Computed values

Formula	Space group	Case	Functional	Result
Li$_3$NbO$_8$	I$\bar{4}$2m	-	HSE06 hybrid DFT	computed direct band gap 4.639 eV; Voigt–Reuss–Hill shear modulus 30.20 GPa; VRH-averaged elastic modulus E 76.35 GPa; elastic stiffness c11 154.4 GPa; elastic stiffness c12 38.05 GPa; elastic stiffness c13 20.01 GPa
Ca$_3$Hf$_2$Se$_7$	I4/mmm	-	PET-OMat-S (machine-learned potential)	formation energy per atom -1.39 eV atom⁻¹
HfNb$_2$Si$_2$C$_5$	R3m	biaxial ε$_∥$ = -4.5%, (0001) plane	r2SCAN meta-GGA	mean atomic volume 12.2 Å3/atom
Ga2 S1 Se1 Te1	Cm, #8	-	HSE06 hybrid DFT	a-axis length 12.82 Å; lattice parameter b 3.938 Å; cell parameter along the c axis 5.806 Å; density 4.674 g/cm^3; mean nearest-neighbour distance 2.385 Å; ∠(a, c) of the conventional cell 113.7 °